First-principles data

- CoYC (space group P4$_2$/mmc, #131), (001) slab, a half layer of CoC termination above Y: r2SCAN surface relaxation Δz of the outer Co atoms (relative to the slab center, outward positive) -0.21 Å, surface relaxation Δz of the outer C atoms (relative to the slab center, outward positive) -0.17 Å
- BaSr2O3 (space group Immm), (103) surface, ending in BaSr2O3 over BaSr2O3, from the bulk band edges: HSE06 EA 0.1 eV
- m-hafnium oxide, magnesium–nitrogen defect pair (Mg$_{Hf}$–N$_{O}$): HSE06 (remark: the host may rearrange around Mg_Hf–N_O(+5); Mg_Hf–N_O(+5) may not be converged; the host may rearrange around Mg_Hf(+1)) pair binding energy (positive if bound) for Mg$_{Hf}$[+1] + N$_{O}$[+4] → (Mg$_{Hf}$-N$_{O}$)[+5] 1.94 eV
- TiCu$_2$Rb$_2$S$_4$ (space group P4$_2$/mcm, #132), vacant copper site (Va$_{Cu}$): r2SCAN with HSE06 band edges number of unpaired electrons in the 0 charge state 1, number of unpaired electrons in the -1 charge state 0.00